DFT results

* Cr1 Ga1 Mn2 (space group #225): SOGGA (remark: doubtful) lowest optical phonon at the zone centre (negative if imaginary) 148.2 cm⁻¹
* chalcopyrite zinc tin arsenide, -0.8% uniaxial deformation along [001]: DFT-PBEsol lowest optical phonon at the zone centre (negative if imaginary) 58.69 cm⁻¹